Computed values

rev-vdW-DF2 run on the reaction CH3CH2C* → CH3CHC* + H* on Mo/Si-terminated tetragonal MoSi2(110) finished: dTS(C-H), breaking bond = 1.76 angstrom, rigid-slab imaginary frequency at the first-order saddle point, given as a positive number = 652 1/cm, net adsorbate charge at the transition state from Bader analysis = -1.68 e, zero-point energy contribution to the forward activation barrier = -0.15 eV
r2SCAN on HSE06 geometries run on ZB gallium arsenide, Ga vacancy, charge -2, spin 1/2, about C3v symmetry, nucleus: Ga with 4 As at 2.45 to 2.48 Å, 2.45 Å from the atom with the most spin, mean of 3 alike (remark: sensitive to the k-mesh) finished: net spin within the atom's Voronoi cell = 0.014 electrons
r2SCAN-D4/SMD//B3LYP-D4 run on breaking of the Ge-O bond in a cluster model of GeO2, Ge(OH)3-OGeH3, by aqueous H2O2 along a pathway that preserves the latter's O-O bond, 3 additional explicit water molecules, 1 M etchant, associative mechanism (remark: this method missed its lab check; the vibrations don't confirm a saddle) finished: relative Gibbs energy of TS1 (Ge-O formation, 25 °C, separated reactants taken as zero) = 40.1 kJ mol⁻¹
r2SCAN molecular dynamics run on bare W(110), one impact of a neutral 5 eV F atom, incident along the normal, aimed at a point 0.1 Å from the highest W atom, on a line that passes 0.10 Å from W at the top and 1.48 Å from W 2.1 Å below the top, slab at 0 K (remark: not checked against measurements; one trajectory, not a mean) finished: number of unhealed bond breaks in the slab = 0.00